Calculated properties

crystal  space group  system  functional  remark  result
Ta3NbC2Se4  Cm  -  DFT-LDA  doubtful: it includes the strain energy of another functional's geometry  formation energy -0.85 eV/atom
Cu3La4Ge  Pmm2  +2.4% biaxial strain in the (001) plane  DFT-LDA  -  density of states within about 0.2 eV of the Fermi level 1.116 states/eV per atom
Ga2Ag2Sr  I4/mmm  -  PET-MAD-S 1.6 (machine-learned potential)  doubtful: it relaxed to a cell whose proportions differ from the given one's by over 8%  volume 21.6 Å³/atom
Mg2Zr2Li  I4/mmm  -  PET-OMat-S (machine-learned potential)  doubtful: it relaxed to a cell whose proportions differ from the given one's by over 8%  lowest optical phonon at the zone centre (negative if imaginary) 87.10 cm⁻¹
MgAs2  I4122  at 2 GPa  mBEEF  -  volume 23.1 Å³/atom
WCo2Ni  P4/mmm  on the lattice of TiCo2Ni  r²SCAN-L  -  density of states within about 0.2 eV of the Fermi level 0.607 states/eV per atom; mean Fermi velocity 2.334 10⁵ m/s; largest spin moment on one atom 0.000 μB
MgCd4SeTe4  Imm2  -  DFT (PBEsol)  -  bulk modulus 42 GPa
HfVSe2Te2  P2/m  -  r²SCAN+D3(BJ)  -  volume 25.5 Å³/atom
tetragonal barium dioxide  -  +1.5% uniaxial strain along [001], other dimensions held  LMBJ  -  calculated smallest direct gap 4.243 eV
InRh2Ba  R-3m  -  HSE06 hybrid DFT  -  volume 25.8 Å³/atom
cadmium gallium oxide (CdGa2O4)  Fd-3m  on the lattice of CdIn2O4  r²SCAN+D3(BJ)  -  lowest optical phonon at the zone centre (negative if imaginary) 79.68 cm⁻¹; mean electronic relative permittivity 4.888; long-wavelength refractive index (mean over directions) 2.211; birefringence (extraordinary less ordinary index) 0.000
Al6Ni4NbTa  I4/mmm  -  optPBE-vdW  -  volume 13.7 Å³/atom
Mg3PI3  Pm  -  GLLB-SC  -  mean electron effective mass 0.27 m_e
Sr4Ba2Se3Te3  C2/m  -  DFT (PBEsol)  -  longitudinal speed of sound in a polycrystal 3.723 km/s; transverse speed of sound in a polycrystal 2.146 km/s; elastic Debye temperature 217.5 K
Ag2SiSTe2  Cmc21  -  DFT (PBEsol)  -  volume 25.9 Å³/atom
Zn2Mg3O5  C2/m  +0.75% biaxial strain in the (010) plane  HSE06 hybrid DFT  -  lowest optical phonon at the zone centre (negative if imaginary) 137.1 cm⁻¹
Mn2YSi2  I4/mmm  -  HSE06 hybrid DFT  doubtful  formation energy -0.56 eV/atom
Mn6SSe2Te3  Pm  -  r²SCAN+rVV10  not the ground state  net magnetic moment 2.50 μB/atom
BaSrTe2  R3m  -  DFT (PBEsol)  -  bulk modulus 33 GPa
SnCuMg2  F-43m  on the lattice of Li2CuSn  WC  doubtful  density of states within about 0.2 eV of the Fermi level 0.365 states/eV per atom; mean Fermi velocity 9.581 10⁵ m/s
Cu8Ir  I4/mmm  -1.5% uniaxial strain along [110]  r2SCAN meta-GGA  -  lattice constant a 7.601 Å; lattice constant c 3.676 Å; density 10.96 g/cm³; mean distance to the nearest neighbour 2.505 Å; shortest distance from Ir to its first shell of neighbours 2.558 Å; longest distance from Ir to its first shell of neighbours 2.598 Å
LiRbO  F-43m  -  HSE06 hybrid DFT  -  onset of strong absorption (10 per μm) 4.216 eV; reflectance at 589 nm 7.859 %; refractive index at 589 nm 1.779; extinction coefficient at 589 nm 0.000; refractive index at 193 nm 1.684; extinction coefficient at 193 nm 1.315
GaZn2AuBa  I4mm  -  vdW-DF3-opt1  -  density of states within about 0.2 eV of the Fermi level 0.552 states/eV per atom
MoAuSe4  P2/m  -  SevenNet-0 (machine-learned potential)  -  volume 23.9 Å³/atom